First-principles data

K₂(PF₆)Br (space group C2/m) | r²SCAN | me* 0.53 m_0
La₂NI₃ (space group C2/m) | r2SCAN+rVV10 shifted to the HSE06 gap | calculated absorption edge offset above Eg 0.15 eV | direct optical absorption onset E_onset at 10 μm⁻¹ 4.15 eV | α_direct at λ = 589 nm 0.00 per μm | ideal solar conversion efficiency of a 0.5 micron thick PV cell without phonon-assisted absorption 11.6 %
Ag₃IrF₇ (space group Cm) | HSE | calculated direct gap Eg^dir 1.73 eV
Sr₂MgIn (space group P4/mmm) | r²SCAN | density of states at the Fermi level 0.45 per eV per atom
FeGa₂S₄ (space group P3̄m1) | r2SCAN+rVV10 | me* 8.10 m_0
C₁₆H₁₆N₂S₂ (space group P1̄) | r2SCAN+rVV10 shifted to the HSE06 gap | refractive index n at 49° from [010] (λ = 589 nm) 1.65 | refractive index at 589 nm at 31° to the c axis 1.99 | 589 nm index of refraction with vibration direction approximately normal to (100) 2.03
NbPd₁₂Ga₃ (space group P4/mmm) | r²SCAN | average imaginary part of the interband relative permittivity (800–2500 nm) 38
Sr2Cu3Zn (space group Fmmm) | r²SCAN | Re(ε) at 633 nm -9.1 | Im(ε) at 633 nm 10